Simulation summary

* KTa(BO3)2 (space group R-3c, #167), without spin polarization: DFT (r2SCAN) density 4.46 g/cm3, energy of cohesion 6.59 eV per atom